1. RhPtZn<sub>6</sub> (Pmm2): r²SCAN ħω_p 5.84 eV, r.m.s. Fermi speed 7.77 ×10⁵ m/s, resistivity–mean free path product (ρλ) 11.9 ×10⁻¹⁶ Ω m², plasma frequency along the direction where it is lowest 4.17 eV, largest principal value of ω<sub>p</sub> 7.36 eV, product of bulk resistivity and mean free path (ρ<sub>0λ</sub>) along the optimal axis 7.69 ×10⁻¹⁶ Ω m²
2. HfZrTiNi<sub>2</sub>Pd<sub>2</sub>As<sub>4</sub> (Pm): r²SCAN ħω_p 1.03 eV, r.m.s. Fermi speed 2.24 ×10⁵ m/s, resistivity–mean free path product (ρλ) 111 ×10⁻¹⁶ Ω m², plasma frequency along the direction where it is lowest 0.81 eV, largest principal value of ω<sub>p</sub> 1.13 eV, product of bulk resistivity and mean free path (ρ<sub>0λ</sub>) along the optimal axis 87.9 ×10⁻¹⁶ Ω m²
3. Rh<sub>5</sub>ZnIn<sub>4</sub> (P4/mmm): r²SCAN ħω_p 4.47 eV, r.m.s. Fermi speed 7.62 ×10⁵ m/s, resistivity–mean free path product (ρλ) 21.2 ×10⁻¹⁶ Ω m², plasma frequency along the direction where it is lowest 4.04 eV, largest principal value of ω<sub>p</sub> 4.67 eV, product of bulk resistivity and mean free path (ρ<sub>0λ</sub>) along the optimal axis 19.3 ×10⁻¹⁶ Ω m²
4. Ga<sub>6</sub>AlSn (P4/mmm): r²SCAN ħω_p 10.15 eV, r.m.s. Fermi speed 14.6 ×10⁵ m/s, resistivity–mean free path product (ρλ) 7.24 ×10⁻¹⁶ Ω m², plasma frequency along the direction where it is lowest 8.92 eV, largest principal value of ω<sub>p</sub> 10.71 eV, product of bulk resistivity and mean free path (ρ<sub>0λ</sub>) along the optimal axis 6.56 ×10⁻¹⁶ Ω m²
5. Y<sub>8</sub>As<sub>4</sub>PSe<sub>3</sub> (R-3m): r²SCAN ħω_p 4.52 eV, r.m.s. Fermi speed 8.44 ×10⁵ m/s, resistivity–mean free path product (ρλ) 20.6 ×10⁻¹⁶ Ω m², plasma frequency along the direction where it is lowest 4.47 eV, largest principal value of ω<sub>p</sub> 4.54 eV, product of bulk resistivity and mean free path (ρ<sub>0λ</sub>) along the optimal axis 20.5 ×10⁻¹⁶ Ω m²
6. barium rhodate (P6<sub>3</sub>/mmc): r²SCAN ħω_p 2.27 eV, r.m.s. Fermi speed 2.44 ×10⁵ m/s, resistivity–mean free path product (ρλ) 28.0 ×10⁻¹⁶ Ω m², plasma frequency along the direction where it is lowest 0.70 eV, largest principal value of ω<sub>p</sub> 3.81 eV, product of bulk resistivity and mean free path (ρ<sub>0λ</sub>) along the optimal axis 11.1 ×10⁻¹⁶ Ω m²
7. Y<sub>2</sub>Sc<sub>3</sub>Ir<sub>2</sub> (C2/m): r²SCAN ħω_p 2.14 eV, r.m.s. Fermi speed 2.19 ×10⁵ m/s, resistivity–mean free path product (ρλ) 25.4 ×10⁻¹⁶ Ω m², plasma frequency along the direction where it is lowest 1.53 eV, largest principal value of ω<sub>p</sub> 2.51 eV, product of bulk resistivity and mean free path (ρ<sub>0λ</sub>) along the optimal axis 18.0 ×10⁻¹⁶ Ω m²
8. Sc<sub>6</sub>Rh<sub>5</sub>Al<sub>7</sub> (P6<sub>3</sub>/mcm): r²SCAN ħω_p 2.02 eV, r.m.s. Fermi speed 2.40 ×10⁵ m/s, resistivity–mean free path product (ρλ) 31.8 ×10⁻¹⁶ Ω m², plasma frequency along the direction where it is lowest 1.75 eV, largest principal value of ω<sub>p</sub> 2.48 eV, product of bulk resistivity and mean free path (ρ<sub>0λ</sub>) along the optimal axis 22.4 ×10⁻¹⁶ Ω m²
9. Sc<sub>3</sub>Mn<sub>2</sub>PdGe<sub>3</sub> (Amm2): r²SCAN ħω_p 1.39 eV, r.m.s. Fermi speed 1.91 ×10⁵ m/s, resistivity–mean free path product (ρλ) 51.3 ×10⁻¹⁶ Ω m², plasma frequency along the direction where it is lowest 0.74 eV, largest principal value of ω<sub>p</sub> 2.13 eV, product of bulk resistivity and mean free path (ρ<sub>0λ</sub>) along the optimal axis 22.3 ×10⁻¹⁶ Ω m²
10. LaNiPd (Immm): r²SCAN ħω_p 2.72 eV, r.m.s. Fermi speed 2.98 ×10⁵ m/s, resistivity–mean free path product (ρλ) 23.1 ×10⁻¹⁶ Ω m², plasma frequency along the direction where it is lowest 2.58 eV, largest principal value of ω<sub>p</sub> 2.96 eV, product of bulk resistivity and mean free path (ρ<sub>0λ</sub>) along the optimal axis 18.0 ×10⁻¹⁶ Ω m²
11. Zn<sub>4</sub>Ga<sub>3</sub> (Immm): r²SCAN ħω_p 11.02 eV, r.m.s. Fermi speed 15.2 ×10⁵ m/s, resistivity–mean free path product (ρλ) 6.54 ×10⁻¹⁶ Ω m², plasma frequency along the direction where it is lowest 10.81 eV, largest principal value of ω<sub>p</sub> 11.20 eV, product of bulk resistivity and mean free path (ρ<sub>0λ</sub>) along the optimal axis 6.28 ×10⁻¹⁶ Ω m²
12. TaCrAl (Imma): r²SCAN ħω_p 2.19 eV, r.m.s. Fermi speed 2.19 ×10⁵ m/s, resistivity–mean free path product (ρλ) 23.9 ×10⁻¹⁶ Ω m², plasma frequency along the direction where it is lowest 1.83 eV, largest principal value of ω<sub>p</sub> 2.69 eV, product of bulk resistivity and mean free path (ρ<sub>0λ</sub>) along the optimal axis 16.3 ×10⁻¹⁶ Ω m²
13. Ti<sub>5</sub>Sn<sub>2</sub>P<sub>2</sub> (Cmce): r²SCAN ħω_p 1.89 eV, r.m.s. Fermi speed 2.66 ×10⁵ m/s, resistivity–mean free path product (ρλ) 39.8 ×10⁻¹⁶ Ω m², plasma frequency along the direction where it is lowest 1.84 eV, largest principal value of ω<sub>p</sub> 1.93 eV, product of bulk resistivity and mean free path (ρ<sub>0λ</sub>) along the optimal axis 37.2 ×10⁻¹⁶ Ω m²
14. Ni15RhGe4 (P4/mmm): r²SCAN ħω_p 2.33 eV, r.m.s. Fermi speed 1.85 ×10⁵ m/s, resistivity–mean free path product (ρλ) 20.7 ×10⁻¹⁶ Ω m², plasma frequency along the direction where it is lowest 1.65 eV, largest principal value of ω<sub>p</sub> 2.60 eV, product of bulk resistivity and mean free path (ρ<sub>0λ</sub>) along the optimal axis 16.9 ×10⁻¹⁶ Ω m²
15. Ta<sub>3</sub>Se<sub>4</sub> (C2/m): r²SCAN ħω_p 2.28 eV, r.m.s. Fermi speed 3.05 ×10⁵ m/s, resistivity–mean free path product (ρλ) 31.0 ×10⁻¹⁶ Ω m², plasma frequency along the direction where it is lowest 1.59 eV, largest principal value of ω<sub>p</sub> 2.93 eV, product of bulk resistivity and mean free path (ρ<sub>0λ</sub>) along the optimal axis 19.3 ×10⁻¹⁶ Ω m²
16. TaNiIrGa (I-4m2): r²SCAN ħω_p 1.48 eV, r.m.s. Fermi speed 3.30 ×10⁵ m/s, resistivity–mean free path product (ρλ) 83.0 ×10⁻¹⁶ Ω m², plasma frequency along the direction where it is lowest 1.10 eV, largest principal value of ω<sub>p</sub> 2.04 eV, product of bulk resistivity and mean free path (ρ<sub>0λ</sub>) along the optimal axis 49.9 ×10⁻¹⁶ Ω m²
17. ZnGa12Al7 (R-3): r²SCAN ħω_p 6.63 eV, r.m.s. Fermi speed 8.99 ×10⁵ m/s, resistivity–mean free path product (ρλ) 10.7 ×10⁻¹⁶ Ω m², plasma frequency along the direction where it is lowest 6.28 eV, largest principal value of ω<sub>p</sub> 6.80 eV, product of bulk resistivity and mean free path (ρ<sub>0λ</sub>) along the optimal axis 10.2 ×10⁻¹⁶ Ω m²
18. SrCuCrSe<sub>3</sub> (Cmcm): r²SCAN ħω_p 0.42 eV, r.m.s. Fermi speed 1.68 ×10⁵ m/s, resistivity–mean free path product (ρλ) 513 ×10⁻¹⁶ Ω m², plasma frequency along the direction where it is lowest 0.19 eV, largest principal value of ω<sub>p</sub> 0.50 eV, product of bulk resistivity and mean free path (ρ<sub>0λ</sub>) along the optimal axis 354 ×10⁻¹⁶ Ω m²
19. PdPtB (Pmn21): r²SCAN ħω_p 5.65 eV, r.m.s. Fermi speed 8.42 ×10⁵ m/s, resistivity–mean free path product (ρλ) 13.3 ×10⁻¹⁶ Ω m², plasma frequency along the direction where it is lowest 4.43 eV, largest principal value of ω<sub>p</sub> 6.71 eV, product of bulk resistivity and mean free path (ρ<sub>0λ</sub>) along the optimal axis 9.29 ×10⁻¹⁶ Ω m²
20. NiIrPt (P4mm): r²SCAN ħω_p 3.99 eV, r.m.s. Fermi speed 3.38 ×10⁵ m/s, resistivity–mean free path product (ρλ) 11.9 ×10⁻¹⁶ Ω m², plasma frequency along the direction where it is lowest 2.19 eV, largest principal value of ω<sub>p</sub> 4.64 eV, product of bulk resistivity and mean free path (ρ<sub>0λ</sub>) along the optimal axis 8.96 ×10⁻¹⁶ Ω m²
21. La<sub>2</sub>RuIn (Cmcm): r²SCAN ħω_p 3.14 eV, r.m.s. Fermi speed 3.35 ×10⁵ m/s, resistivity–mean free path product (ρλ) 19.1 ×10⁻¹⁶ Ω m², plasma frequency along the direction where it is lowest 1.80 eV, largest principal value of ω<sub>p</sub> 3.97 eV, product of bulk resistivity and mean free path (ρ<sub>0λ</sub>) along the optimal axis 13.5 ×10⁻¹⁶ Ω m²
22. Ti<sub>4</sub>ZnN<sub>2</sub> (Cmcm): r²SCAN ħω_p 3.02 eV, r.m.s. Fermi speed 3.56 ×10⁵ m/s, resistivity–mean free path product (ρλ) 19.8 ×10⁻¹⁶ Ω m², plasma frequency along the direction where it is lowest 1.96 eV, largest principal value of ω<sub>p</sub> 3.95 eV, product of bulk resistivity and mean free path (ρ<sub>0λ</sub>) along the optimal axis 11.3 ×10⁻¹⁶ Ω m²
23. Hf<sub>6</sub>C<sub>2</sub>N<sub>3</sub> (P-31m): r²SCAN ħω_p 3.07 eV, r.m.s. Fermi speed 4.44 ×10⁵ m/s, resistivity–mean free path product (ρλ) 25.4 ×10⁻¹⁶ Ω m², plasma frequency along the direction where it is lowest 2.88 eV, largest principal value of ω<sub>p</sub> 3.43 eV, product of bulk resistivity and mean free path (ρ<sub>0λ</sub>) along the optimal axis 20.2 ×10⁻¹⁶ Ω m²
24. La<sub>2</sub>YS<sub>3</sub> (I4/mmm): r²SCAN ħω_p 5.16 eV, r.m.s. Fermi speed 6.67 ×10⁵ m/s, resistivity–mean free path product (ρλ) 13.1 ×10⁻¹⁶ Ω m², plasma frequency along the direction where it is lowest 4.89 eV, largest principal value of ω<sub>p</sub> 5.29 eV, product of bulk resistivity and mean free path (ρ<sub>0λ</sub>) along the optimal axis 12.4 ×10⁻¹⁶ Ω m²
25. NbVIr6 (P-6m2): r²SCAN ħω_p 4.87 eV, r.m.s. Fermi speed 6.08 ×10⁵ m/s, resistivity–mean free path product (ρλ) 13.1 ×10⁻¹⁶ Ω m², plasma frequency along the direction where it is lowest 4.56 eV, largest principal value of ω<sub>p</sub> 5.44 eV, product of bulk resistivity and mean free path (ρ<sub>0λ</sub>) along the optimal axis 10.3 ×10⁻¹⁶ Ω m²
26. cerium iron boride CeFe3B2 (Cmmm): r²SCAN ħω_p 3.23 eV, r.m.s. Fermi speed 2.79 ×10⁵ m/s, resistivity–mean free path product (ρλ) 14.5 ×10⁻¹⁶ Ω m², plasma frequency along the direction where it is lowest 2.76 eV, largest principal value of ω<sub>p</sub> 3.76 eV, product of bulk resistivity and mean free path (ρ<sub>0λ</sub>) along the optimal axis 12.2 ×10⁻¹⁶ Ω m²
27. CoCr2Te4 (C2/m): r²SCAN ħω_p 2.77 eV, r.m.s. Fermi speed 4.78 ×10⁵ m/s, resistivity–mean free path product (ρλ) 32.8 ×10⁻¹⁶ Ω m², plasma frequency along the direction where it is lowest 2.15 eV, largest principal value of ω<sub>p</sub> 3.09 eV, product of bulk resistivity and mean free path (ρ<sub>0λ</sub>) along the optimal axis 26.4 ×10⁻¹⁶ Ω m²
28. NiPd3Te8 (C2/m): r2SCAN+rVV10 ħω_p 4.74 eV, r.m.s. Fermi speed 6.64 ×10⁵ m/s, resistivity–mean free path product (ρλ) 16.1 ×10⁻¹⁶ Ω m², plasma frequency along the direction where it is lowest 4.45 eV, largest principal value of ω<sub>p</sub> 5.00 eV, product of bulk resistivity and mean free path (ρ<sub>0λ</sub>) along the optimal axis 15.1 ×10⁻¹⁶ Ω m²
29. La<sub>4</sub>Ni<sub>2</sub>Ru (I-42d): r²SCAN ħω_p 1.43 eV, r.m.s. Fermi speed 2.92 ×10⁵ m/s, resistivity–mean free path product (ρλ) 82.4 ×10⁻¹⁶ Ω m², plasma frequency along the direction where it is lowest 1.36 eV, largest principal value of ω<sub>p</sub> 1.56 eV, product of bulk resistivity and mean free path (ρ<sub>0λ</sub>) along the optimal axis 69.8 ×10⁻¹⁶ Ω m²
30. YRh<sub>3</sub> (P6<sub>3</sub>/mmc): r²SCAN ħω_p 3.78 eV, r.m.s. Fermi speed 3.49 ×10⁵ m/s, resistivity–mean free path product (ρλ) 13.0 ×10⁻¹⁶ Ω m², plasma frequency along the direction where it is lowest 3.21 eV, largest principal value of ω<sub>p</sub> 4.03 eV, product of bulk resistivity and mean free path (ρ<sub>0λ</sub>) along the optimal axis 11.8 ×10⁻¹⁶ Ω m²
31. CaLaSn (I4/mmm): r²SCAN ħω_p 0.88 eV, r.m.s. Fermi speed 2.04 ×10⁵ m/s, resistivity–mean free path product (ρλ) 143 ×10⁻¹⁶ Ω m², plasma frequency along the direction where it is lowest 0.73 eV, largest principal value of ω<sub>p</sub> 0.95 eV, product of bulk resistivity and mean free path (ρ<sub>0λ</sub>) along the optimal axis 131 ×10⁻¹⁶ Ω m²
32. PtSeCl (P4<sub>2</sub>/mmc): r²SCAN ħω_p 4.80 eV, r.m.s. Fermi speed 10.2 ×10⁵ m/s, resistivity–mean free path product (ρλ) 23.0 ×10⁻¹⁶ Ω m², plasma frequency along the direction where it is lowest 0.98 eV, largest principal value of ω<sub>p</sub> 8.20 eV, product of bulk resistivity and mean free path (ρ<sub>0λ</sub>) along the optimal axis 8.22 ×10⁻¹⁶ Ω m²